Calculated properties

r2SCAN+rVV10 run on (111)-oriented copper with a clean surface, etch step HCl(g) → Cl (on 3 Cu) + H (on 3 Cu) (HCl breaking its H-Cl bond), 0.88 nm² cell finished: ΔZPE of activation from the adsorbed state = -0.10 eV, ZPE correction to the transition-state energy (vs. separated reactants) = -0.10 eV, zero-point energy contribution to the adsorption energy prior to reaction = 0 eV, ZPE(product) − ZPE(separated reactants) = 0.02 eV
HSE06 ΔSCF on r2SCAN+rVV10 geometries run on OH-terminated m-HfO2(-111) (terminal OH: 2.3 nm⁻², bridging OH: 2.3 nm⁻²), Hf atom (in C9H17HfN2O3; bonded to 2 N and 3 C, and to 2 O of the surface) of the adsorbed product of the step O-Hf(C5H5)(NMe2)2* + O3 → O-Hf(NMe2)2(C5H5O3)* (earlier: HfCp(NMe2)3 binds at O-H and loses NMe2 as HNMe2), coverage 0.76 per nm² (remark: its lab check passed, but had no case like this; the product may have lower forms; less sure for a transition metal in a compound) finished: binding energy offset of the hafnium 4f7/2 photoemission peak from the substrate's own peak = -0.56 eV
B2GP-PLYP-D3(BJ)//ωB97X-D3(BJ) run on the gas-phase dissociative ionization e⁻ + SiCpCl3 → SiCl3⁺ + Cp + 2 e⁻ (remark: not checked against measurements) finished: thermochemical threshold at 0 K = 11.07 eV
r2SCAN+rVV10 run on non-crystalline SiO2 with 1 mol of OH per 6 mol of Si (simulation cell Si36O75H6), one Ar atom, at one cell's bottleneck, centred 0.73 Å from the nearest atom of the undisturbed glass, closest contact Ar to H 2.52 Å, at the transition state (remark: the glass is a bond-switching model) finished: QTAIM charge of Ar = 0.00 e, maximum host-atom displacement = 2.49 Å, ΔE_strain of the amorphous host = 0.88 eV
r2SCAN ΔSCF on r2SCAN+rVV10 geometries run on uncovered (0001) face of cobalt, Cl atom (bonded to Si, and to Co of the surface) of intact adsorbed SiMe3Cl, coverage 1.19 per nm² (remark: its lab check passed, but had no case like this; at best metastable, as a reacted form is lower) finished: Fermi-referenced Cl 2p3/2 XPS binding energy calibrated to a single measured peak = 199.61 eV
DFT (r2SCAN) run on amorphous InGaZnO4 (cooled at 270 K/ps), O atom (neighbours Zn at 1.87 Å (which has 3 O), Ga at 1.94 Å (5 O), In at 2.18 Å (6 O), Ga at 2.20 Å (5 O); 2.79 Å from the defect) at an O vacancy (charge +2; the missing O was bonded to 1 Ga and 2 Zn; nearest metals Zn at 2.2 Å, Zn at 2.4 Å, Ga at 2.5 Å, Ga at 2.7 Å and Ga at 2.7 Å) (remark: not checked against measurements; a learned potential made the glass; includes a lasting rearrangement of the glass; without the cell's charged background, about 0.2 eV higher per unit of positive charge; with the core hole its sign may differ) finished: O 1s BE shift (initial state only) vs. mean O BE of the defect-free film = 0.49 eV, initial-state ΔBE(O 1s) vs. the same atom without the defect = 1.02 eV
r2SCAN on r2SCAN+rVV10 geometries run on bare Ge(100) in the p(2×2) buckled-dimer reconstruction, B atom (in BCl2; bonded to 2 Cl, and to Ge of the surface) of reacted BCl3 (split into BCl2 (on Ge) and Cl (on Ge)), coverage 0.78 per nm² (remark: other products may be lower; less sure, as electrons probably drifted into a level that the hole pulls down) finished: B Bader charge (core-hole state, incl. hole charge) = 0.10 e, Bader electrons gained by the adsorbate upon core-hole creation (overestimates the charge transfer) = 0.92
optB88-vdW//rev-vdW-DF2 run on the reaction CH3C(O)NCH* + O* → CH3C(O)NC* + OH* on Ru(10-15) (remark: not checked against measurements) finished: ΔEr (each adsorbed species calculated separately) = 0.00 eV
HISS run on near-interface Si dangling bond with three C back-bonds at SiO2/4H-SiC(11-20), 0.8 Å into the 4H-SiC from interface 1, total charge 0, reaction: Si• + H2 → Si-H + H (remark: one path at one site in one model; the same calculation in HSE06 missed its lab check) finished: initial-state energy, EIS, with the lone neutral dangling bond and H2 in the gas phase as the energy zero = 0.08 eV, TS energy referenced to the separated reactants, neutral dangling bond and gas-phase H2 = 0.76 eV, EFS − E(DB⁰) − E(H2, gas) = 0.63 eV, reaction energy at infinite separation of reactants and products = 0.57 eV
DFT (r2SCAN) run on self-trapped holes (a peroxide at charge +2) in amorphous In-Ga-Zn oxide (In:Ga:Zn = 10:1:1), on atoms within a few Å of an O site at the top of the valence band, originally bonded to In at 2.04 Å, In at 2.06 Å, In at 2.11 Å, Fermi level at the conduction band minimum, against the perfect film (remark: a learned potential made the glass; not checked against measurements, and a related check on crystals missed; one site in one model) finished: formation energy of the defect in the +2 charge state = 1.79 eV
r2SCAN ΔSCF on r2SCAN+rVV10 geometries run on hydroxyl-covered anatase TiO2(001) with a terminal OH density of 4.7 × 10¹⁴ cm⁻², Zn atom (in C2H5Zn; bonded to C, and to 2 O of the surface) of the adsorbed product of the step O-H* + ZnEt2 → O-ZnEt* + C2H6, coverage 0.78 per nm² (remark: not checked against measurements; the real surface's full reconstruction is left out; the product may have lower forms) finished: core-level Zn 2p3/2 binding-energy shift (relative to Zn bonded to 2 C in gaseous ZnEt2) = -1.03 eV, initial-state part of the Zn 2p3/2 shift (relative to Zn bonded to 2 C in gaseous ZnEt2) = -0.01 eV, final-state (screening) part of the Zn 2p3/2 shift (relative to Zn bonded to 2 C in gaseous ZnEt2) = -1.02 eV
binary-encounter-Bethe (BEB) theory on Hartree-Fock orbitals with an ωB97M-V threshold run on gaseous Mn(EtCp)2, name: bis(ethylcyclopentadienyl)manganese (remark: not checked against measurements; its ionization threshold is unsure; Hartree-Fock's electronic state may differ from DFT's; a ground state's spin is unsure) finished: peak total electron-impact ionisation cross-section = 35.6 Å², electron ionization (EI) cross-section peak energy = 76 eV